Simulation summary

α-cristobalite SiO2(101) with 4.9 single silanols per nm², band of the antisymmetric N-H stretch of NH2 bonded to Hf (one mode per cell) at the reacting site after the step O-HfCl3* + NH3 → O-HfCl2(NH2)* + HCl (earlier: HfCl4 binds at O-H and loses Cl as HCl), 1.6 nm² cell by DFT (PBEsol) (remark: not checked against measurements; another conformer than in r2SCAN+rVV10; the product may have lower forms) -> infrared intensity I_⊥ (per cell, field perpendicular to the surface plane) 10 km/mol
Si(100)-(2×1), with one H on each dimer atom, band of the Mo-Cl stretch of Cl bonded to Mo (one mode per cell) at the reacting site after the step Si-H* + MoOCl4 → Si-MoOCl3* + HCl, 1.2 nm² cell by DFT (PBEsol) (remark: not checked against measurements; the product may have lower forms) -> infrared intensity I_⊥ (per cell, field perpendicular to the surface plane) 64 km/mol